DFT results

When MgInSn in I4mm is calculated with r2SCAN meta-GGA, the interband ε2 (3 eV) is 5.8 and the interband ε2 (5 eV) is 1.4.
When CoFe6Ir in P4/mmm, No. 123 is calculated with r2SCAN meta-GGA, the interband ε2 (3 eV) is 15 and the interband ε2 (5 eV) is 6.4.
When CNTa6 in P-31c, No. 163 is calculated with r2SCAN meta-GGA, the interband ε2 (0.5 eV) is 73, the interband ε2 (0.75 eV) is 42, the interband ε2 (1 eV) is 39, the interband ε2 (1.25 eV) is 29, the interband ε2 (1.5 eV) is 27 and the interband ε2 (2 eV) is 24.
When C8H7Cl4N2O2 in P2_1/m, No. 11 is calculated with r²SCAN+rVV10, the interband ε2 (3 eV) is 3.3 and the interband ε2 (5 eV) is 1.7.
We ran r2SCAN meta-GGA on TaTiZn in Cmme, No. 67 and found that its interband ε2 (0.5 eV) is 92, its interband ε2 (0.75 eV) is 56, its interband ε2 (1 eV) is 48, its interband ε2 (1.25 eV) is 30, its interband ε2 (1.5 eV) is 21 and its interband ε2 (2 eV) is 18.
When PdCuAu2 in Fm-3m is calculated with r2SCAN meta-GGA, the interband ε2 (0.5 eV) is 31, the interband ε2 (0.75 eV) is 11, the interband ε2 (1 eV) is 13, the interband ε2 (1.25 eV) is 13, the interband ε2 (1.5 eV) is 14 and the interband ε2 (2 eV) is 13.
We ran r2SCAN meta-GGA on Sr2Pt3AgSb4 in P-4m2 and found that its interband ε2 (0.5 eV) is 46, its interband ε2 (0.75 eV) is 36, its interband ε2 (1 eV) is 31, its interband ε2 (1.25 eV) is 23, its interband ε2 (1.5 eV) is 17 and its interband ε2 (2 eV) is 7.7.
We ran r2SCAN meta-GGA on InTiZn2 in P4/mmm, No. 123 and found that its interband ε2 (3 eV) is 8.7 and its interband ε2 (5 eV) is 15.